Calculated properties

compound & space group & case & method & remark & relaxation volume (charge 0) [Å³] \\
\hline
α-Al2O3 & R-3c & La on Al's site next to Mg on Al's site, in its lowest form at each charge & DFT (r2SCAN) & not checked against measurements & 21.3 \\